Computed values

| Compound | Space group | System | Functional | Debye temperature derived from elastic moduli [K] | observed |
|---|---|---|---|---|---|
| tetragonal In2GaP3 (indium gallium phosphide) | I-4m2 | - | DFT (PBEsol) | 328.0 | - |
| tetragonal CdZnSe2 (cadmium zinc selenide) | P-4m2 | under uniaxial strain of -3% in the [001] direction | DFT (PBEsol) | 217.8 | - |
| L10 PtZn | P4/mmm | - | DFT (PBEsol) | 304.2 | - |
| perovskite KTO | - | - | PET-OMAD-S (machine-learned potential) | 584.6 | Debye temperature 594 K (cubic perovskite, from elastic constants, low-temperature limit) |
| TiAlCu2 | P4mm | - | DFT (PBEsol) | 380.9 | - |
| tetragonal TaGa3 intermetallic | I4/mmm | - | DFT (PBEsol) | 381.6 | - |
| tetragonal MoW2 intermetallic | I4/mmm | - | DFT (PBEsol) | 396.8 | - |
| hexagonal TaNbC2 (tantalum niobium carbide) | P-6m2 | - | r2SCAN meta-GGA | 489.1 | - |
| hexagonal HfZrN2 (hafnium zirconium nitride) | P-6m2 | - | DFT (PBEsol) | 572.2 | - |
| rhombohedral LiSbTe2 | R-3m | - | DFT-LDA | 219.6 | - |
| trigonal HfMoN (hafnium molybdenum nitride) | P3m1 | - | r2SCAN meta-GGA | 458.0 | - |
| WSiC2 | P3m1 | - | DFT (PBEsol) | 531.5 | - |